Calculated properties

GGA-PBE predicts that InScN$_2$ (P4/mmm) (remark: doubtful) has a harmonic mean of the directional hole effective masses of 0.535 m_e.

GFN1-xTB (tight binding) gives MoWS$_2$Se$_2$ (P-3m1) (+0.5% strain applied along the [1-100] axis) (remark: doubtful: it relaxed to a cell whose proportions differ from the given one's by over 8%) a harmonic mean of the directional hole effective masses of 0.945 m_e, an E(ε) − E(0) of 0.226 meV atom⁻¹ and a uniaxial stress σ (positive in tension) of 0.778 GPa.